First-principles data

According to GGA-PBEsol, Ti3SiO8 (space group C2/m) has a volume of 10 Å³/atom.